First-principles data

reaction Ru(acac)(CO)* → Ru(acac)* + CO* on Ru(10-15), acac: acetylacetonate by RPBE//rev-vdW-DF2 (remark: the top lies below the separated reactants or products) -> activation energy from the adsorbed reactant 0.13 eV